[binary-encounter-Bethe (BEB) theory on Hartree-Fock orbitals with an ωB97M-V threshold] gaseous SH(NEt2), name: (diethylamido)hydridosulfur (remark: not checked against measurements): total electron-impact ionization cross section at 10 eV = 0.205 Å²